* TiTe2S (P21/m): HSE06+D3(BJ) calculated band gap 0.00 eV
* SrCu₂O₄ (I4₁/a): LDA (remark: doubtful: it includes the strain energy of another functional's geometry) formation energy -1.61 eV per atom